Interstitial Ru (Ru_i) diffusion in wurtzite gallium(III) nitride (doubly positive) was studied in RPA+ on r2SCAN's orbitals (remark: At the highest saddle the closed shell isn't the lowest electronic state; If the spin changes on the way, to 2 unpaired electrons, the barrier in r2SCAN could be as low as 2.25 eV; If the spin changes on the way, to 2 unpaired electrons, the barrier in HSE06 could be as low as 2.46 eV; this method missed its lab check), where its Em in the (0 0 1) plane equals 2.70 eV.